We ran r2SCAN+rVV10 on Ca3Pm2UAs6 in C2/m and found that its energy separation between the two highest valence bands is 0.19 eV.

We ran r2SCAN meta-GGA on Rb3LuSb2O6 in P-3m1 and found that its energy separation between the two highest valence bands is 0.76 eV.

We ran r2SCAN meta-GGA on monoclinic LiInP2O7 in P2_1, #4 and found that its energy separation between the two highest valence bands is 0.00 eV.

We ran r2SCAN+rVV10 on Ga2ZrBr4Cl2 in C2/m and found that its energy separation between the two highest valence bands is 0.33 eV.

When rhombohedral ordered Ba0.5Sr0.5SeO3 in R-3, #148 is calculated with r2SCAN meta-GGA, the energy separation between the two highest valence bands is 0.61 eV.

When monoclinic C8H12N6O6 in P2_1/c, #14 is calculated with r2SCAN+rVV10, the energy separation between the two highest valence bands is 0.00 eV.

When Ba(BrO3)2 in C2/c is calculated with r2SCAN meta-GGA, the energy separation between the two highest valence bands is 0.01 eV.

We ran r2SCAN+rVV10 on monoclinic AgGaTeS in Cc, #9 and found that its energy separation between the two highest valence bands is 0.28 eV.

When tetragonal Cs3MgF5 in I4/mcm, #140 is calculated with r2SCAN meta-GGA, the energy separation between the two highest valence bands is 0.00 eV.

When berlinite (AlPO4) in P3_121, #152 is calculated with r2SCAN meta-GGA, the energy separation between the two highest valence bands is 0.00 eV.

We ran r2SCAN+rVV10 on monoclinic C6H10O6 in C2, #5 and found that its energy separation between the two highest valence bands is 0.11 eV.

We ran r2SCAN+rVV10 on triclinic C13H9Cl2N5 in P-1, #2 and found that its energy separation between the two highest valence bands is 0.09 eV.